Computed values

compound	symmetry	case	method	remark	result
ThCoPb	P$\bar{6}$2m, #189	-	r2SCAN+rVV10	-	mean density of states in a window of roughly ±0.2 eV centred on E$_F$ 0.305 states/eV per atom
ScSi$_2$TaO$_8$	I$\bar{4}$m2, #119	biaxially strained by +1.5% in the (110) plane, cell otherwise fixed	GGA-PBEsol	-	theoretical electronic band gap 3.48 eV
PbCdSeTe	R3m, #160	-	DFT-LDA	-	lowest zone-centre optic mode frequency (negative when imaginary) 60.12 cm^-1
Tm3CoAl5	R-3	-	GGA-PBE	-	mean atomic volume 19.3 Å³/atom
SnSi$_4$C$_3$Ge$_2$	R3m, #160	-	TPSS	doubtful: it includes the strain energy of another functional's geometry	E$_{form}$ 0.04 eV/atom
Fe$_5$CoSe$_6$	P$\bar{3}$m1, #164	-	PET-OMat-S (machine-learned potential)	-	Hill shear modulus 18.26 GPa; Young's modulus (Voigt–Reuss–Hill average) 51.32 GPa; C$_{11}$ 118.0 GPa; C$_{12}$ 83.05 GPa; C$_{13}$ 76.06 GPa; C$_{33}$ 110.8 GPa
Ge$_8$SSe$_3$Te$_4$	C2/m, #12	-	optB88-vdW	-	mean atomic volume 25.7 Å³/atom
AgInCuSn	Pmn2$_1$, #31	-	CHGNet 0.3.0 (machine-learned potential)	doubtful: it relaxed to a cell whose proportions differ from the given one's by over 8%	mean atomic volume 20.9 Å³/atom
Ga$_2$AlSb$_3$	P6$_3$mc, #186	-	PBE+D4	-	energy difference ΔE with respect to the P3m1 arrangement having 17% dissimilar-atom pairs 1.341 meV per atom
NiCl$_2$	-	two-dimensional (2D) nanosheet, isotropic in-plane strain of +2.4%	r2SCAN meta-GGA	-	largest local magnetic moment (spin contribution) 1.607 μ_B; total energy per atom referenced to zero strain 8.778 meV per atom; average in-plane stress (tensile positive) 1.607 N/m
ordered MgS$_{0.5}$Te$_{0.5}$	P3m1, #156	-	SevenNet-0 (machine-learned potential)	-	C$_{44}$ 13.63 GPa; Poisson's ratio (Voigt–Reuss–Hill average) 0.330; polycrystalline longitudinal sound velocity 4.544 km s⁻¹; polycrystalline shear wave velocity 2.291 km s⁻¹; θ$_D$^el 250.6 K
TiSSe	-	two-dimensional (2D) nanosheet	MS2	doubtful	vacuum work function 5.40 eV